Simulation summary

a free-standing (111) film of 5 cation layers cut from cubic P-43m ZrO2, with 4 H2O taken up on each face per 45 Å² cell / r2SCAN+rVV10 (remark: not checked against measurements; the film left that phase as it relaxed, and what it became depends on the search; some molecules are loosely bound and turn easily; sensitive to the arrangement of H) / average bond length of 3-fold coordinated O at the surface with the higher vacuum level 2.11 Å / average Bader charge of 3-fold cation-coordinated oxygen at the higher-vacuum-level surface -1.33 e / average bond length of 4-fold coordinated O at the surface with the higher vacuum level 2.21 Å / average Bader charge of 4-fold cation-coordinated oxygen at the higher-vacuum-level surface -1.35 e / average bond length of 1-fold cation-coordinated OH at the termination with the higher vacuum level 2.07 Å / avg. Bader charge of 1-fold cation-coordinated OH on the slab face with higher E_vac -0.67 e